First-principles data

Within PBEsol, MgNa2Se4Si in I-42m, tetragonal is found to have a directionally averaged hole effective mass (harmonic mean) of 1.057 m0, a shear modulus (VRH average) of 4.63 GPa, a Young's modulus (Voigt–Reuss–Hill average) of 13.28 GPa, an elastic constant C11 of 39.39 GPa and an elastic constant C12 of 33.62 GPa.

CrAl2Ga2 in Fmmm was studied in r2SCAN, where its highest phonon frequency at q = 0 for the cell used in the calculation equals 429.8 cm^-1.